Calculations on PdCu4Sb (space group F-43m) with OFR2 yield an E_f of -0.01 eV atom⁻¹.
Calculations on ZrTe2 (space group P63mc) with rVV10 yield an electronic density of states near the Fermi level (within about 0.2 eV) of 0.338 states/eV per atom.
Calculations on AuCuY2 (space group Fm-3m) with rSCAN yield a mean atomic volume of 22.0 Å^3/atom.
With DFT-PBEsol, we obtain for scheelite-type MoSrO4 (under biaxial strain of +1.5% in the (001) plane, other dimensions fixed) a wavenumber of the lowest-lying optical phonon at the Brillouin zone centre (negative if imaginary) of 93.95 cm⁻¹, a ⟨ε∞⟩ of 3.667, a n_avg (long-wavelength limit, mean over directions) of 1.915 and an extraordinary minus ordinary refractive index of 0.003. Measurements on unstrained MoSrO4 (I41/a) find a refractive index of 1.91 (at 589 nm).
With DFT-PBEsol, we obtain for IrMo2Ti (space group F-43m) (using the TiMo2Al cell parameters) a ρ(300 K) of 54.2 μΩ-cm.
With DFT-r2SCAN, we obtain for Ti2CoIr3 (space group R-3m) a stiffness matrix element C33 of 443.8 GPa, a stiffness matrix element C44 of 99.75 GPa, a νH of 0.299, a polycrystalline longitudinal elastic wave velocity vl of 5.543 km/s, a transverse sound velocity vt of the polycrystalline aggregate of 2.970 km/s and a Debye characteristic temperature from elastic data of 403.0 K.
Calculations on SnNiAg (space group P4/nmm) with SCAN yield an electronic density of states near the Fermi level (within about 0.2 eV) of 0.569 states/eV per atom.
Calculations on In2NAs (space group P3m1) (-1.5% isotropic strain within the (10-10) plane) with TM yield an electronic density of states near the Fermi level (within about 0.2 eV) of 0.161 states/eV per atom and an avg. Fermi velocity vF of 3.700 10⁵ m/s.
With r2SCAN+D3(BJ), we obtain for HfTe2 (space group P63mc) (at 3 GPa) an electronic density of states near the Fermi level (within about 0.2 eV) of 0.247 states/eV per atom.
Calculations on AlBa3O (space group Pm-3m) with rMS-RPBEl yield an E_f of -1.02 eV atom⁻¹.
Calculations on WMoSiGe3 (space group Cm) (+1% uniaxial strain along [100], other dimensions held) with optB88-vdW yield an electronic density of states near the Fermi level (within about 0.2 eV) of 0.214 states/eV per atom.
Calculations on HfSc2MgO6 (space group R3) with DFT-PBEsol (remark: without LO-TO splitting) yield an ω_max(Γ) of 663 cm⁻¹.
Calculations on Cu2IrTa (space group I4/mmm) with DFT-r2SCAN yield an E_f of -0.19 eV atom⁻¹.
Calculations on ZrZnGa2 (space group P4/mmm) with DFT-PBEsol (remark: without LO-TO splitting) yield an ω_max(Γ) of 243 cm⁻¹.
With PET-OMAD-S (machine-learned potential), we obtain for CdY2ScN (space group P4/mmm) a stiffness matrix element C44 of 70.16 GPa, a νH of 0.218, a polycrystalline longitudinal elastic wave velocity vl of 5.527 km/s, a transverse sound velocity vt of the polycrystalline aggregate of 3.319 km/s and a Debye characteristic temperature from elastic data of 402.0 K.
With optB88-vdW, we obtain for CdPb2S3 (space group Immm) a mean atomic volume of 24.8 Å^3/atom.
With r2SCAN+SOC, we obtain for Ag2CuMg4 (space group R-3m) an E_f of -0.09 eV atom⁻¹.
Calculations on Na2Ca2SeTeF2 (space group P4mm) with vdW-DF yield a hole effective mass (harmonic mean over directions) of 0.721 m_e.
Calculations on Ru2Ni4AlGe5 (space group I4/mmm) with PET-OMat-S (machine-learned potential) yield an E_f of -0.19 eV atom⁻¹.
With DFT (LDA), we obtain for Zn2HgCdTe4 (space group Cm) a mean atomic volume of 30.0 Å^3/atom.
With DFT-r2SCAN, we obtain for Ca2AgAs (space group Fm-3m) a mean atomic volume of 24.0 Å^3/atom.
With DFT-r2SCAN, we obtain for LiBa2AgAs2 (space group P-6m2) an E_f of -1.07 eV atom⁻¹.
With DFT-HSE06, we obtain for In2PSb (space group R3m) (at 3 GPa) an electronic density of states near the Fermi level (within about 0.2 eV) of 0.014 states/eV per atom.
Calculations on Al2VTi5C4 (space group P3m1) with HSE12s yield a theoretical Eg of 0.00 eV.